Calculations on potassium azide (KN3) (space group R-3m) with MS-PBEl yield an electron band mass of 1.10 m_e.
Calculations on lithium aluminum disulfide (LiAlS2) (space group P6_3/mmc) with RPA@r²SCAN yield a ΔHf of -1.37 eV atom⁻¹.
With DFT (PBEsol), we obtain for Cs2 Mg1 Pb1 S4 (space group I-42m) a bulk elastic modulus of 23 GPa.
Calculations on Cd1 Li1 O2 Rb1 (space group C2/m) ((001) in-plane biaxial strain of +1%) with r2SCAN meta-GGA yield an atomic volume of 16.4 Å3/atom.
Calculations on Cu1 Na2 S4 Sb1 (space group I-42m) with HSE06 hybrid DFT yield an atomic volume of 24.7 Å3/atom.
With r2SCAN meta-GGA, we obtain for Pb1 Sn1 Te4 Zn2 (space group I-4) an electron band mass of 0.44 m_e.
With r²SCAN-L, we obtain for LaBiO2Br2 (space group P4mm) (on the lattice of LaBiO2Cl2) (remark: doubtful: the cell isn't fully relaxed) a calculated minimum direct band gap of 2.631 eV.
With DFT (PBEsol), we obtain for C1 Hf2 N2 Zr1 (space group I4mm) a room-temperature resistivity of 11.9 μΩ·cm.